Within r²SCAN+D3(BJ), TaSn2S4Se2 (P1) is found to have a near-Fermi-level density of states (DOS, window half-width ≈ 0.4 eV) of 0.217 states/eV per atom. A neutral Zn-on-W antisite (site 1 of 3) in MgZn3W4O16 (P2) (24-atom cell) was studied in M08-HX, where its calculated highest occupied to lowest unoccupied eigenvalue gap equals 3.430 eV, its total spin moment ms of the cell equals 4 μB and its largest atomic spin magnetic moment equals 0.762 μB. Si_In in NaCl-type indium monoarsenide (doped with 6.25% silicon) was studied in MS-B86bl (remark: doubtful: the k-mesh, or the interpolation on it, may be too coarse), where its near-Fermi-level density of states (DOS, window half-width ≈ 0.4 eV) equals 0.506 states/eV per atom. The (001) surface of Pb2CdS3 (Immm) (18.2 Å film) was studied in SevenNet-l3i5 (machine-learned potential), where its γ_surf equals 0.31 J m-2. Ag_Ta (3-fold site) in epsilon-tantalum(III) nitride (P-62m) (substitution level 1/18) was studied in r²SCAN+SOC, where its near-Fermi-level density of states (DOS, window half-width ≈ 0.4 eV) equals 0.195 states/eV per atom. A neutral Rb interstitial in RbScFeCl6 (P312) (27-atom cell, from the pure elements) was studied in r²SCAN, where its defect formation enthalpy ΔHf equals -1.20 eV. a (110)-oriented V2FeNiSn2 surface (I-42d) (8.1-Å-thick slab) was studied in PBEsol (remark: doubtful), where its γ_surf equals 2.06 J m-2. Within WC, a (010)-oriented TiAg2Cu3Al4 surface (Cm) (8.3-Å-thick slab) is found to have a near-Fermi-level density of states (DOS, window half-width ≈ 0.2 eV) of 0.499 states/eV per atom.